* amorphous 67.1SiO2-24.2Ta2O5-8.7MgO (mol%): DFT-r2SCAN (remark: a learned potential made the glass) formation energy -2.928 eV/atom
* amorphous 40.9Al2O3-48.5HfO2-10.6Ta2O5 (mol%): r²SCAN+rVV10 (remark: a learned potential made the glass) Cahill-Pohl minimum thermal conductivity at 300 K 1.1 W/(m K), Cahill-Pohl minimum thermal conductivity at high temperature 1.2 W/(m K), longitudinal speed of sound 5.50 km/s, transverse speed of sound 2.96 km/s